First-principles data

Calculations on the reaction O-H* + MoO2Cl2 → O-MoO2Cl* + HCl at a full inhibitor layer of acetic acid (bound by AcOH + OH* → C2H3O2* + H2O; 3.4 per nm²) on amorphous SiO2 with 4.1 OH per 100 Å² of surface (at a gas pressure of 10 Pa, in a 1.45 nm² simulation cell) with transition-state theory on rev-vdW-DF2//r2SCAN+rVV10 (remark: not checked against measurements; one patch of a glass that a learned potential made; the slab has a lower form; with estimated vibrations) yield an Ea(from adsorbed state, 400 °C) in the Arrhenius rate law of 1.40 eV, a log10 of the first-order rate constant for reaction of the adsorbed species, in s⁻¹, at 400 °C of 2.7, a base-10 logarithm of the reverse rate coefficient in s⁻¹ at 400 °C of 8.0 and a lg of the reactive collision probability at the surface at 400 °C of -10.7.
With transition-state theory on optB88-vdW//r2SCAN+rVV10, we obtain for the reaction NH2* + CF3COOH → O2CCF3* + NH3 on amorphous Si3N4 with 4.3 NH2 and 4.3 NH per nm² (1.16 nm² cell, gas at 10 Pa) (remark: r2SCAN+rVV10 missed its lab check on sticking probabilities; its edge-sharing tetrahedra may be unusually reactive; one patch of a glass that a learned potential made; the slab has a lower form) an Ea(from adsorbed state, 250 °C) in the Arrhenius rate law of 0.58 eV, a log10 of the first-order rate constant for reaction of the adsorbed species, in s⁻¹, at 250 °C of 6.9, a base-10 logarithm of the reverse rate coefficient in s⁻¹ at 250 °C of 2.8 and a lg of the reactive collision probability at the surface at 250 °C of -1.6.